DFT results

We ran r2SCAN shifted to the HSE06 gap on K$_2$LiTaO$_4$ (space group I$\bar{4}$) and found that its index of refraction at 589 nm for light polarized perpendicular to the c-axis is 1.72 and its refractive index at 589 nm for light polarized along c is 1.70.
When Cs₂KVI₆ (space group #12) is calculated with r2SCAN+U+rVV10 shifted to the HSE06 gap, the 589 nm index of refraction with vibration direction nearly normal to (001) is 2.09, the refractive index at 589 nm for light polarized along b is 2.19 and the real part of the refractive index at 589 nm with the electric field 10° off the a axis is 2.21.
We ran r2SCAN shifted to the HSE06 gap + SOC on Li$_2$ScNpO$_6$ (space group R3) and found that its index of refraction at 589 nm for light polarized perpendicular to the c-axis is 2.29 and its refractive index at 589 nm for light polarized along c is 2.28.
We ran r2SCAN+U shifted to the HSE06 gap on Na$_2$LiMn(CO$_3$)(PO$_4$) (space group P2$_1$/m) and found that its refractive index at 589 nm for light polarized along b is 1.54, its real part of the refractive index at 589 nm with the electric field 9° off the a axis is 1.60 and its 589 nm index of refraction with vibration direction nearly normal to (001) is 1.62.
We ran r2SCAN shifted to the HSE06 gap on Ce$_5$Y$_2$O$_{13}$ (space group R3m) and found that its index of refraction at 589 nm for light polarized perpendicular to the c-axis is 2.40 and its refractive index at 589 nm for light polarized along c is 2.39.
When Na$_3$ScSi$_2$O$_7$ (space group Pnma) is calculated with r2SCAN shifted to the HSE06 gap, the RI at 589 nm (along a) is 1.63, the refractive index at 589 nm for light polarized along b is 1.63 and the refractive index at 589 nm for light polarized along c is 1.64.
When AgSnVO$_5$ (space group C2/c) is calculated with r2SCAN shifted to the HSE06 gap, the real part of the refractive index at 589 nm with the electric field 41° off the a axis is 2.10, the refractive index (589 nm, 17° from c) is 2.13 and the refractive index at 589 nm for light polarized along b is 2.21.
We ran r2SCAN+U shifted to the HSE06 gap on Zn$_2$WO$_4$ (space group C2/c) and found that its refractive index (589 nm, 52° from c) is 2.91, its refractive index at 589 nm for light polarized along b is 2.91 and its real part of the refractive index at 589 nm with the electric field 27° off the a axis is 3.49.
When CoTaNbO₆ (space group #102) is calculated with r2SCAN+U shifted to the HSE06 gap, the index of refraction at 589 nm for light polarized perpendicular to the c-axis is 2.37 and the refractive index at 589 nm for light polarized along c is 2.44.
We ran r2SCAN+U shifted to the HSE06 gap on KNiAl$_2$(PO$_4$)$_3$·2H$_2$O (space group C2/c) and found that its refractive index at 589 nm for light polarized along c is 1.56, its refractive index n at 589 nm for polarisation normal to (100) is 1.57 and its refractive index at 589 nm for light polarized along b is 1.60.
When Na2HfCl6 (space group R-3) is calculated with r2SCAN+rVV10 shifted to the HSE06 gap, the index of refraction at 589 nm for light polarized perpendicular to the c-axis is 1.78 and the refractive index at 589 nm for light polarized along c is 1.76.
When Pb$_2$CoTeO$_6$ (space group P$\bar{1}$) is calculated with r2SCAN+U shifted to the HSE06 gap, the index of refraction at 589 nm along a principal axis tilted 27° from b is 2.35, the refractive index (589 nm, 57° from c) is 2.36 and the real part of the refractive index at 589 nm with the electric field 45° off the a axis is 2.36.
We ran r2SCAN+rVV10 shifted to the HSE06 gap on C$_5$H$_6$N$_4$O (space group P2$_1$/c) and found that its real part of the refractive index at 589 nm with the electric field 24° off the a axis is 1.56, its refractive index at 589 nm for light polarized along b is 2.03 and its refractive index (589 nm, 35° from c) is 2.09.
When K$_4$CdPd$_3$O$_8$ (space group C2/m) is calculated with r2SCAN shifted to the HSE06 gap, the RI (λ = 589 nm, ⊥ ab plane) is 2.18, the refractive index at 589 nm for light polarized along b is 2.65 and the RI at 589 nm (along a) is 2.95.
When ZnAl$_2$SiO$_6$ (space group C2/c) is calculated with r2SCAN shifted to the HSE06 gap, the refractive index (589 nm, 41° from c) is 1.51, the refractive index at 589 nm for light polarized along b is 1.52 and the real part of the refractive index at 589 nm with the electric field 11° off the a axis is 1.56.
When PbAl$_2$I$_2$Br$_6$ (space group C2/m) is calculated with r2SCAN shifted to the HSE06 gap + SOC, the refractive index at 589 nm for light polarized along b is 1.92, the refractive index (589 nm, 11° from c) is 2.03 and the real part of the refractive index at 589 nm with the electric field 18° off the a axis is 2.10.
When C$_4$H$_{12}$AgNS$_5$ (space group Cc) is calculated with r2SCAN+rVV10 shifted to the HSE06 gap, the real part of the refractive index at 589 nm with the electric field 17° off the a axis is 1.96, the refractive index at 589 nm for light polarized along b is 1.98 and the refractive index (589 nm, 18° from c) is 2.20.
We ran r2SCAN+rVV10 shifted to the HSE06 gap on NaBaSbS$_3$ (space group P2$_1$/c) and found that its refractive index (589 nm, 9° from c) is 2.38, its refractive index at 589 nm for light polarized along b is 2.55 and its refractive index (589 nm, nearly ⊥ bc plane) is 2.62.
We ran r2SCAN+rVV10 shifted to the HSE06 gap on Ba$_2$MgAl$_2$As$_4$ (space group C2/m) and found that its refractive index at 589 nm for light polarized along b is 3.43, its real part of the refractive index at 589 nm with the electric field 3° off the a axis is 3.73 and its 589 nm index of refraction with vibration direction nearly normal to (001) is 4.12.
When Cs$_2$Mo$_7$O$_{22}$ (space group C2/c) is calculated with r2SCAN shifted to the HSE06 gap, the refractive index at 589 nm for light polarized along b is 2.11, the RI at 589 nm (along a) is 2.11 and the RI (λ = 589 nm, ⊥ ab plane) is 2.18.
When MnSeO$_3$ (space group P2$_1$/c) is calculated with r2SCAN+U shifted to the HSE06 gap, the refractive index at 589 nm for light polarized along b is 1.88, the real part of the refractive index at 589 nm with the electric field 11° off the a axis is 1.89 and the refractive index (589 nm, 24° from c) is 1.94.
When FeAl$_2$S$_4$ (space group I$\bar{4}$2m) is calculated with r2SCAN shifted to the HSE06 gap, the index of refraction at 589 nm for light polarized perpendicular to the c-axis is 2.13 and the refractive index at 589 nm for light polarized along c is 2.16.
When KNp(AsO$_4$)$_2$ (space group C2/m) is calculated with r2SCAN shifted to the HSE06 gap, the real part of the refractive index at 589 nm with the electric field 34° off the a axis is 1.81, the refractive index at 589 nm for light polarized along b is 1.82 and the refractive index (589 nm, 35° from c) is 1.90.
We ran r2SCAN+rVV10 shifted to the HSE06 gap on C13H15NO3 (space group Cc) and found that its real part of the refractive index at 589 nm with the electric field 42° off the a axis is 1.52, its refractive index (589 nm, 40° from c) is 1.79 and its refractive index at 589 nm for light polarized along b is 1.84.